rhombohedral In$_4$P$_3$N (space group R3m, rhombohedral) / PBEsol / mean density of states in a window of roughly ±0.2 eV centred on E$_F$: 0.065 states/eV per atom
Cu2GaPSe4 (space group I-42m) / PET-OMat-S (machine-learned potential) / V/N: 23.2 Å3/atom